* nitrogen vacancy near the Al2O3/Al0.25Ga0.75N(0001) interface, Ga-face Al0.25Ga0.75N(0001)/Al2O3, interface no. 1, 4.0 Å on the Al0.25Ga0.75N side: r2SCAN meta-GGA (remark: one site in one model; a metastable level in HSE06; the same calculation in HSE06 missed its lab check) Et − Ev (+3/+2), Al0.25Ga0.75N 0.01 eV, Et − Ev (+2/+1), Al0.25Ga0.75N 0.07 eV
* amorphous In-Ga-Zn oxide (In:Ga:Zn = 1:3:6), Zn atom (neighbours O at 1.86 and 1.86 Å; H at 1.58 Å; nearest metal Zn at 2.99 Å; 1.58 Å from the defect) at an O vacancy holding one H (charge +1; as H on metal; the missing O was bonded to 1 Ga and 3 Zn; nearest metals Zn at 1.7 Å, Zn at 2.1 Å, Ga at 2.7 Å, Zn at 2.7 Å and Ga at 3.5 Å): HSE06 ΔSCF on r2SCAN geometries (remark: not checked against measurements; a learned potential made the glass; without the cell's charged background, about 0.2 eV higher per unit of positive charge) zinc 2p core-level binding energy minus its mean value in the film without defects 0.69 eV
* RuCp2 adsorbed on bare Ru(10-10), coverage 1.09 × 10¹⁴ cm⁻², molecular state: r2SCAN+rVV10 (remark: at best metastable, as a reacted form is lower in r2SCAN+rVV10) shortest C(adsorbate)-Ru(surface) bond length 2.37 angstrom, maximum adsorption-induced C–C bond length change 0.036 angstrom, maximum adsorption-induced Ru–C bond length change -0.035 angstrom
* amorphous 2:1:2 indium-gallium-zinc oxide, Zn atom (bonded to 3 O; to 4 O without the defect; 2.01 Å from the defect) at an O vacancy (charge 0; the missing O was bonded to 2 In and 1 Zn; nearest metals In at 1.7 Å, In at 1.9 Å, Zn at 2.0 Å, Zn at 2.9 Å and Ga at 3.6 Å): HSE06 on r2SCAN geometries (remark: such values missed their lab check; a learned potential made the glass) ⁶⁷Zn NMR quadrupolar coupling parameter C_Q 24.6 MHz